crystal, symmetry, system, functional, volume per atom [Å3/atom]
SnSi5C6, "P3m1, #156", under uniaxial strain of -4.5% in the [0001] direction, r²SCAN+D3(BJ)-ATM, 10.8